monoclinic Fr$_{6}$H$_{2}$Br$_{3}$Cl (Cm) was studied in r²SCAN, where its maximum zone-centre vibrational frequency of the computational cell equals 531.0 1/cm and its enthalpy of mixing ΔH$_{mix}$ from the P$\bar{3}$m1 end members Fr$_{3}$HCl$_{2}$ and Fr$_{3}$HBr$_{2}$ equals 1.170 meV atom⁻¹. hexagonal strontium platinum arsenide SrPtAs (P$\bar{6}$m2) was studied in rSCAN, where its volume equals 24 A^3/atom. hexagonal zirconium gold phosphide Zr$_{6}$AuP$_{2}$ (P$\bar{6}$2m) was studied in PET-OMat-S (machine-learned potential) (remark: without LO-TO splitting), where its highest-frequency Γ mode without LO–TO splitting equals 279 1/cm. tetragonal potassium mercury tin selenide K$_{2}$HgSnSe$_{4}$ (I$\bar{4}$2m) (at a pressure of 4 GPa) was studied in r2SCAN+SOC, where its computed lowest direct band-gap energy E$_{dir}$ equals 2.031 eV. rhombohedral strontium titanium fluoride SrTiF$_{6}$ (R$\bar{3}$m) (ε$_{biax}$ = -0.75% in the (0001) plane) was studied in SOGGA, where its minimum optical phonon frequency ω$_{min}$ at the Γ point (imaginary modes negative) equals -50.08 1/cm, its direction-averaged optical dielectric constant equals 2.704, its n$_{∞}$ (orientational average) equals 1.644 and its signed birefringence (n$_{ε}$ − n$_{ω}$) equals 0.043. orthorhombic Zr$_{2}$Co$_{2}$Sn intermetallic (Cmmm) was studied in GGA-PBEsol, where its minimum optical phonon frequency ω$_{min}$ at the Γ point (imaginary modes negative) equals 93.61 1/cm. Within OFR2, cubic RuAl$_{2}$ intermetallic (Fm$\bar{3}$m) is found to have an electronic density of states near the Fermi level (within about 0.2 eV) of 0.412 states/eV per atom and a Fermi velocity averaged over the Fermi surface of 7.595 10⁵ m/s. Within HSE, tetragonal lanthanum rhodium arsenide LaRhAs (I4$_{1}$md) (ε$_{biax}$ = -1.5% in the (001) plane) is found to have a minimum optical phonon frequency ω$_{min}$ at the Γ point (imaginary modes negative) of 70.64 1/cm. tetragonal PtAgCuAl intermetallic (P4$_{2}$/mmc) was studied in SevenNet-0 (machine-learned potential), where its K$_{0}$ equals 150 GPa. Within LDA, hexagonal ordered Y$_{2}$In$_{0.5}$Al$_{0.5}$ (P$\bar{6}$m2) (in the unit cell of Sc$_{4}$InAl) is found to have an electronic density of states near the Fermi level (within about 0.2 eV) of 1.340 states/eV per atom. Within PBEsol+SOC, cubic Co$_{3}$Al intermetallic (Fm$\bar{3}$m) is found to have a magnetic moment per atom of 1.0 μ_B/atom. BiAsO4 (I41/a) was studied in MACE-MPA-0 (machine-learned potential), where its ΔE$_{f}$ equals -1.5 eV per atom. In the lab, BiAsO4 (phase not stated) shows a formation enthalpy of -1.3736 eV/atom (298.15 K). Within HISS+SOC, cubic inverse perovskite Sr$_{3}$GeO is found to have a computed VBM–CBM gap of 0.4 eV. Within PET-MAD-S 1.6+D3(BJ) (machine-learned potential), tetragonal ordered MgSe$_{0.5}$Te$_{0.5}$ (P4/mmm) is found to have a ΔE$_{f}$ of -1.2 eV per atom. Within optB86b-vdW, monoclinic RhBa$_{4}$AsBrCl (P2/m) is found to have an enthalpy of mixing ΔH$_{mix}$ from the P2/m end members Ba$_{4}$RhAsBr$_{2}$ and Ba$_{4}$RhAsCl$_{2}$ of -2.232 meV atom⁻¹. Al$_{2}$ZnO$_{4}$ spinel (Fd$\bar{3}$m) (uniaxial strain ε = -0.75% along [111]) was studied in HSE, where its computed lowest direct band-gap energy E$_{dir}$ equals 5.977 eV.